formula, system, functional, remark, result
Ir(111) surface with a 1/4 ML (2×2) oxygen overlayer in fcc hollow sites, "I atom (in HISi; bonded to Si, and to Ir of the surface) of reacted SiH2I2 (split into HISi (on Ir and O), OH (with O from the slab, with no bond to the surface) and I (on Ir)), adsorbed at a surface density of 0.98 × 10¹⁴ per cm²", r2SCAN ΔSCF on r2SCAN+rVV10 geometries, not checked against measurements; other products may be lower, "core-level I 3d5/2 binding-energy shift (relative to I bonded to Si in gaseous SiH2I2, after adding the adsorbate-free surface's work function) -1.56 eV; initial-state part of the I 3d5/2 shift (relative to I bonded to Si in gaseous SiH2I2, after adding the adsorbate-free surface's work function) 1.18 eV; final-state (screening) part of the I 3d5/2 shift (relative to I bonded to Si in gaseous SiH2I2, after adding the adsorbate-free surface's work function) -2.74 eV"
bare α-Al2O3(0001), "I atom (bonded to Al of the surface) of reacted TiI4 (split into I3Ti (on Al and O) and I (on Al)), coverage 0.73 per nm²", PBEsol ΔSCF on r2SCAN+rVV10 geometries, not checked against measurements; other products may be lower, core-level I 3d5/2 binding-energy shift (relative to I bonded to Ti in gaseous titanium tetraiodide) -2.52 eV
RuAl(110) (clean surface), "I atom (bonded to H, and to 2 Ru of the surface) of intact adsorbed HI, adsorbed at a surface density of 1.00 × 10¹⁴ per cm²", r2SCAN ΔSCF on r2SCAN+rVV10 geometries, "not checked against measurements; at best metastable, as a reacted form is lower", "core-level I 3d5/2 binding-energy shift (relative to I bonded to H in gaseous HI, after adding the adsorbate-free surface's work function) -1.79 eV; initial-state part of the I 3d5/2 shift (relative to I bonded to H in gaseous HI, after adding the adsorbate-free surface's work function) 2.09 eV; final-state (screening) part of the I 3d5/2 shift (relative to I bonded to H in gaseous HI, after adding the adsorbate-free surface's work function) -3.88 eV"
α-cristobalite SiO₂(101) with 4.9 Q³ silanols/nm², "I atom (in HHfI2S; bonded to Hf; one of 2 alike) of the adsorbed product of the step O-HfI3* + H2S → O-HfI2(SH)* + HI (earlier: HfI4 binds at O-H and loses I as HI), adsorbed at a surface density of 0.61 × 10¹⁴ per cm²", HSE06 ΔSCF on r2SCAN+rVV10 geometries, not checked against measurements; the product may have lower forms, core-level I 3d5/2 binding-energy shift (relative to I bonded to Hf in gaseous HfI4) -1.11 eV